{"formula": "AlInCuTe4", "sg": "C2221", "xc": "r2SCAN+rVV10", "remark": "without spin-orbit coupling", "calculated band gap Eg [eV]": 0.19}
{"formula": "Y2PtBiSb", "sg": "P-6m2", "xc": "r2SCAN+D4", "formation energy per atom [eV atom⁻¹]": -1.14}
{"formula": "Cs2TlFeF6", "sg": "Fm-3m", "xc": "r2SCAN+U", "compression modulus [GPa]": 41}
{"formula": "IrAlO3", "sg": "P63/mmc", "xc": "r2SCAN", "volume per atom [Å^3/atom]": 9.9}
{"formula": "IrNiMnScY", "sg": "Pmmm", "xc": "r2SCAN", "D_calc [g/cm³]": 7.90, "energy relative to competing phases [meV/atom]": 91, "E_coh [eV atom⁻¹]": 5.17, "density of states at the Fermi level [per eV per atom]": 0.72}
{"formula": "BiLaSbO6", "sg": "P2/c", "xc": "r2SCAN+rVV10", "magnetic moment per atom [μ_B/atom]": 0.00}
{"formula": "InCuGe2P4", "sg": "Pc", "xc": "r2SCAN+rVV10", "magnetic moment per atom [μ_B/atom]": 0.00}
{"formula": "VZn3O5", "sg": "I41/a", "xc": "r2SCAN+U", "calculated band gap Eg [eV]": 1.34}
{"formula": "TiCuLa2O6", "sg": "P21/c", "xc": "HSE06", "magnetic moment per atom [μ_B/atom]": 0.00}
{"formula": "In4ScN5", "sg": "P3m1", "xc": "r2SCAN", "D_calc [g/cm³]": 6.23, "energy relative to competing phases [meV/atom]": 55, "E_coh [eV atom⁻¹]": 4.22}
{"formula": "MoNbCo2S6", "sg": "C2/m", "xc": "r2SCAN+rVV10", "D_calc [g/cm³]": 5.10, "energy relative to competing phases [meV/atom]": 21, "E_coh [eV atom⁻¹]": 5.01, "density of states at the Fermi level [per eV per atom]": 0.14}
{"formula": "NbSn3Te5", "sg": "I-4", "xc": "r2SCAN+rVV10", "volume per atom [Å^3/atom]": 30.6}